Within r²SCAN+rVV10, PtCu2 (space group P-62m) is found to have a ΔEf of -0.1 eV atom⁻¹.
Within DFT-LDA, AlGa3Se6 (space group Cm) is found to have a ΔEf of -0.6 eV atom⁻¹.
Sr2InTaO6 (space group Fm-3m) was studied in DFT (r2SCAN), where its ΔEf equals -2.9 eV atom⁻¹.
Within DFT (PBEsol), NaGeP (space group P3m1) is found to have a ΔEf of -0.3 eV atom⁻¹.
Within MACE-MPA-0 (machine-learned potential), Y5AlSb6 (space group R3) is found to have a ΔEf of -0.7 eV atom⁻¹.
MgZnSe2 (space group P-4m2) was studied in DFT (r2SCAN), where its ΔEf equals -1.1 eV atom⁻¹.
Ca3MgCuAg (space group I4/mmm) was studied in PET-OMat-S (machine-learned potential), where its ΔEf equals -0.1 eV atom⁻¹.
Within DFT-LDA, SrSiN2 (space group I-42d) (remark: doubtful: it includes the strain energy of another functional's geometry) is found to have a ΔEf of -1.5 eV atom⁻¹.